Calculated properties

formula, symmetry, system, experiment, method, remark, electron affinity χ [eV]
(010) Ge1 O4 Si1 surface, "P21/c, #14", 8.6 Å thick film, -, DFT-PBEsol, -, 5.44
(0001) K3 P1 surface, "P63/mmc, #194", 5.1 Å thick film, -, revPBE+D3(BJ), -, 1.62
Nb2 O5, "P21/m, #11", "nanosheet, 2-layer", Nb2 O5 (phase not stated): electron affinity = 4.25 eV (from conduction band minimum versus vacuum), PBE+D2, -, 6.38
Mo3 S2 Se1 Te3, -, nanosheet, -, DFT-r2SCAN, doubtful, 3.51
Sb2Te3, R-3m, "sheet, 1 layer", -, DFT (LDA), -, 4.45
Ga2 S1 Se1, -, nanosheet, -, DFT (LDA), doubtful, 4.08
(001) rutile GeO2 surface, "P42/mnm, #136", 4.3 Å thick film, -, HSE06@PBE, -, 5.96
(100) Hf1 O2 surface, "P42/nmc, #137", 5.3 Å thick film, Hf1 O2 (phase not stated): electron affinity = 2.5 eV, HSE06@PBE, -, 1.53
CdGeN2, P3m1, "(11-20) surface, 9.8 Å film", -, DFT-PBEsol, -, 4.91
(110) B1 AgCl surface, -, 11.9 Å thick film, AgCl (Fm-3m): electron affinity = 3 eV, DFT-PBE, -, 4.66
Ga1 S2 Tl1, "P3m1, #156", "nanosheet, 2-layer", -, DFT (LDA), doubtful, 6.36
Al1 Au1 Se2, "Pmn21, #31", "nanosheet, 1 ML", -, PBE+D3, doubtful, 4.50
(010) Al1 As5 Ga3 In1 surface, "Cm, #8", 6.2 Å thick film, -, DFT-PBE, -, 4.64
(11-20) Al1 O6 Sc1 Y2 surface, "P-6m2, #187", 5.3 Å thick film, -, DFT-PBE, -, 1.94
zinc-blende AlP, F-43m, "(110) surface, 13.6 Å film", -, PBE0@PBE, -, 4.18
(100) α-MgH2 surface, "P42/mnm, #136", 20.1 Å thick film, -, r2SCAN+D3(BJ)-ATM, -, 2.49